Computed values

We ran HSE12 on the (010) Y6C2PS3 surface in C2/m, no. 12 (5.6 Å thick film) and found that its theoretical band gap is 0.00 eV. We ran HSE06+D3 on a sheet of SiAsS in P-1 (1 layer) and found that its theoretical band gap is 2.50 eV. When a (110)-oriented slab of SrCaSn (~11 Å thick) is calculated with HSE06, the theoretical band gap is 0.85 eV. We ran LDA on KAu3Sn3 in Pmmn, no. 59 and found that its theoretical band gap is 0.00 eV. We ran r²SCAN+rVV10 on a freestanding sheet of WReO6 in Amm2, no. 38 (thickness 1 layer) and found that its theoretical band gap is 0.00 eV. When V2AlN in P6_3/mmc, no. 194 is calculated with HSEsol, the theoretical band gap is 0.00 eV. When the (010) CaLaAgTe3 surface in P2_1/m, no. 11 (6.5 Å thick film) is calculated with vdW-DF-cx, the theoretical band gap is 0.69 eV. When the (110) cubic dimagnesium germanide surface (11.2 Å thick film) is calculated with r2SCAN, the theoretical band gap is 0.48 eV. Experimentally, bulk Mg2Ge (antifluorite, Fm-3m) has a band gap of 0.54 eV (298 K). When the (001) ZrMoSi surface in Pnma, no. 62 (4.1 Å thick film) is calculated with r2SCAN, the theoretical band gap is 0.00 eV. We ran BEEF-vdW on the (001) surface of LaPd4Sn2 in P42/mnm (10.6 Å film) and found that its theoretical band gap is 0.00 eV. When a freestanding sheet of BiGaSnTe in R3m, no. 160 (2-layer slab) is calculated with LDA (VWN), the theoretical band gap is 0.00 eV. We ran HSE06 on the (010) RuCo5Al6 surface in Cmmm, no. 65 (12.1 Å thick film) and found that its theoretical band gap is 0.00 eV. We ran HSE06 on the (001) monoclinic manganese metagermanate surface (5.2 Å thick film) (remark: not the ground state) and found that its theoretical band gap is 2.94 eV. When a (100)-oriented slab of Ti2Pt2In (thickness t ≈ 7 Å (ordered-cell indices)) is calculated with HSE06, the theoretical band gap is 0.00 eV. We ran HISS on the (100) ZrCuGa surface in Pnma, no. 62 (6.5 Å thick film) and found that its theoretical band gap is 0.00 eV. We ran HSE06 on Rb2GeClBr3 in Immm, no. 71 and found that its theoretical band gap is 1.82 eV. When a (10-11)-oriented slab of Mn3Sn2 (approximately 9 Å thick, with Si on the outermost Sn sites) is calculated with PBEsol (remark: doubtful), the theoretical band gap is 0.00 eV. When TiSnPt2Se8 in Cm, no. 8 is calculated with rVV10, the theoretical band gap is 0.00 eV. When rock-salt zinc monoxide is calculated with r2SCAN, the theoretical band gap is 1.57 eV. When ZnO (P63mc) is measured, the band gap is 3.25 eV. When the (11-20) CdIn4Sb4S surface in R3m, no. 160 (4.5 Å thick film) is calculated with LDA, the theoretical band gap is 1.19 eV. We ran HSE06 on the (010) La3Bi7 surface in Cmmm, no. 65 (13.1 Å thick film) and found that its theoretical band gap is 0.00 eV. We ran HSE06 on Ni5GaAs in P4/mmm, no. 123 and found that its theoretical band gap is 0.00 eV. We ran r2SCAN on a (111)-oriented slab of Ti3Te (approximately 7 Å thick, with Zr on the outermost Ti sites) and found that its theoretical band gap is 0.00 eV. We ran HSE06 on Ba2ZnIn in I4/mmm, no. 139 and found that its theoretical band gap is 0.00 eV.